At the optB88-vdW//rev-vdW-DF2 level, the conversion of adsorbed Ru(acac)2(CO)2 into adsorbed Ru(acac)2(CO) plus adsorbed CO on Ru(10-15) covered beforehand with 5.9 O per nm² (1.69 nm² cell, acac: acetylacetonate) (remark: the same calculation in rev-vdW-DF2 missed its lab check on clean surfaces' barriers; the layer rearranges into a higher form than its reference, and a lower one may exist; the search may have missed a lower arrangement of the layer) shows an E_TS − E_IS, with the adsorbed reactant as initial state of 0.06 eV.
At the RPBE//rev-vdW-DF2 level, the reaction Ir(C2H4)2(Cp)* → Ir(cyclo[CCHCHCHCH])(C2H4)2* + H* on Ir(111) precovered with 1.2 (Cp) per nm² (1.61 nm² of surface per periodic cell) (remark: the reactant is unbound in this method, so this means little) shows an E_TS − E_IS, with the adsorbed reactant as initial state of 0.60 eV.